Experiment gives YNbO4 (C2/c) a highest zone-centre phonon of 832 cm⁻¹ (M fergusonite (monoclinic), Raman-active modes only, Raman spectroscopy). When fergusonite YNbO4 in C2/c is calculated with r2SCAN (remark: without LO-TO splitting), the highest optical phonon frequency at Γ is 811 cm^-1.

When La4Sc3AlO12 in P-1 is calculated with r2SCAN (remark: without LO-TO splitting), the highest optical phonon frequency at Γ is 708 cm^-1.